At the r2SCAN meta-GGA level, MgGeAsP (space group I212121, no. 24) shows an atomic volume of 23.3 Å³/atom.

At the r2SCAN meta-GGA level, PbGeTeO6 (space group P312) shows an atomic volume of 13.7 Å³/atom.

At the r2SCAN meta-GGA level, KNaMn2P2 (space group P4/nmm, no. 129) shows a calculated band-gap energy of 0.99 eV.

At the r2SCAN+rVV10 level, Cs2AuInCl6 (space group Fm-3m, no. 225) shows a calculated band-gap energy of 0.00 eV.

According to HSE06 hybrid DFT, CsTaB2O6 (space group Pmn21, no. 31) has a calculated band-gap energy of 5.05 eV.

At the r2SCAN meta-GGA level, Hf2OsB2 (space group P4/mbm, no. 127) shows a bulk modulus K of 250 GPa.

At the HSE06 hybrid DFT level, manganese orthosilicate (space group Fddd, no. 70) shows a calculated minimum direct energy gap of 3.74 eV and a calculated density of 4.25 g/cc. When Mn2SiO4 (tephroite (olivine type), Pnma) is measured, the density is 4.1545 g/cm³ (298 K, X-ray density, X-ray diffraction).

According to GGA-PBEsol, Pa2OsAs (space group R-3m, no. 166) has a calculated density of 13.24 g/cc and an electronic DOS g(EF) of 1.34 per eV per atom.